NH4KI2 (I41/amd)
functional: r²SCAN
formation energy: -0.8 eV per atom

tetragonal CaY₃Ag₄ (P4/mmm)
functional: r²SCAN
minimum Y–Ag interatomic distance: 3.11 Å
minimum Ca–Ag interatomic distance: 3.18 Å